First-principles data

Formula  Space group  System  Theory  Remark  Result
D022 TaNi3  I4/mmm  Ni 2p core level, reference: NiAl, in space group 221  DFT (r2SCAN)  -  BE relative to EF 852.71 eV; core-level shift (CLS) -0.09 eV; initial-state BE shift 0.08 eV; final-state contribution to the CLS -0.18 eV
delafossite CoPdO2  No. 166  Pd 3d core level, reference: palladium, in space group 225  DFT (r2SCAN)  -  BE relative to EF 335.95 eV; core-level shift (CLS) 0.87 eV; initial-state BE shift 0.61 eV; final-state contribution to the CLS 0.26 eV
CrB-type NbB  -  B 1s core level  hybrid DFT (HSE06)  -  BE relative to EF 187.86 eV
BaPdSn3  No. 107  Pd 3d core level, reference: palladium, in space group 225  DFT (r2SCAN)  -  BE relative to EF 336.60 eV; core-level shift (CLS) 1.52 eV; initial-state BE shift 0.78 eV; final-state contribution to the CLS 0.74 eV
Fe5O7  No. 8  O 1s core level, reference: IrO2, in space group 136  DFT (r2SCAN)  -  BE relative to EF 529.32 eV; core-level shift (CLS) -0.68 eV; initial-state BE shift -0.90 eV; final-state contribution to the CLS 0.21 eV
W2C  Pbcn  W 4f7/2 core level  hybrid DFT (HSE06)  -  BE relative to EF 31.72 eV
W2CoB2  No. 71  B 1s core level, reference: ZrB2, in space group 191  DFT (r2SCAN)  -  BE relative to EF 188.15 eV; core-level shift (CLS) 0.25 eV; initial-state BE shift 0.37 eV; final-state contribution to the CLS -0.12 eV
CoB  Pnma  Co 2p core level, reference: CoTe2, in space group 164  DFT (r2SCAN)  -  BE relative to EF 778.53 eV; core-level shift (CLS) 0.47 eV; initial-state BE shift 0.55 eV; final-state contribution to the CLS -0.08 eV
MoPt2  No. 71  Mo 3d core level, reference: molybdenum, in space group 229  DFT (r2SCAN)  -  BE relative to EF 228.15 eV; core-level shift (CLS) 0.25 eV; initial-state BE shift 0.58 eV; final-state contribution to the CLS -0.32 eV
β-NiAl  -  Al 2p3/2 core level  hybrid DFT (HSE06)  -  BE relative to EF 72.58 eV
YRu4P12  Im-3  Y 3d5/2 core level  hybrid DFT (HSE06)  -  BE relative to EF 156.33 eV
B20 PtAl  P213  Al 2p3/2 core level  hybrid DFT (HSE06)  The crystal has few states at the Fermi level, so the lifted electron may raise that level in the supercell, and the energy with it. In r2SCAN such crystals' lines lay up to 0.8 eV above those with the electron taken out  BE relative to EF 72.98 eV
In  I4/mmm  In 3d5/2 core level  hybrid DFT (HSE06)  -  BE relative to EF 441.45 eV
D022 VAl3  -  V 2p core level, reference: vanadium, in space group 229  DFT (r2SCAN)  -  BE relative to EF 512.47 eV; core-level shift (CLS) 0.37 eV; initial-state BE shift 0.29 eV; final-state contribution to the CLS 0.08 eV
Cu3AsS4  I-42m  S 2p core level, reference: 2H-TaS2, in space group 194  DFT (r2SCAN)  -  BE relative to EF 162.25 eV; core-level shift (CLS) 1.44 eV; initial-state BE shift 1.45 eV; final-state contribution to the CLS -0.01 eV
V6Si5  Ibam  Si 2p core level, reference: silicon, in space group 227  DFT (r2SCAN)  -  BE relative to EF 98.65 eV; core-level shift (CLS) -0.14 eV; initial-state BE shift 0.08 eV; final-state contribution to the CLS -0.21 eV
La4FeBi2  No. 139  Bi 4f core level, reference: bismuth, in space group 166  DFT (r2SCAN)  -  BE relative to EF 156.52 eV; core-level shift (CLS) -0.48 eV; initial-state BE shift -0.46 eV; final-state contribution to the CLS -0.02 eV